Computed values

rMS-RPBEl gives Fr2S3 (space group Cmc21) (remark: doubtful: it relaxed to a cell whose proportions differ from the given one's by over 8%) a mean electron effective mass of 0.83 electron masses.
PET-OMat-S (machine-learned potential) gives Ru2Cu2Co (space group Immm) (lattice parameters set to Ru2Rh2Co values) (remark: without LO-TO splitting) a highest zone-center phonon frequency of 232 cm⁻¹.
PBEsol gives AlV3O6 (space group R3) (remark: not the ground state) a lowest optical phonon at the zone centre (negative if imaginary) of 170.7 cm⁻¹.
PET-OMAD-S (machine-learned potential) gives IrRh3 (space group Pmmm) a formation energy of 0.0 eV per atom.